{"formula": "AlAgSiTe2Se2", "sg": "C2", "xc": "r²SCAN", "remark": "doubtful", "hole conductivity effective mass (directional harmonic mean) [mₑ]": 1.003}